DFT results

anti-CdI2-type tungsten semicarbide (+1.6% biaxial strain in the (0001) plane, other dimensions held) was studied in MACE-MPA-0 (machine-learned potential) (remark: without LO-TO splitting), where its highest zone-center phonon frequency equals 454 cm-1.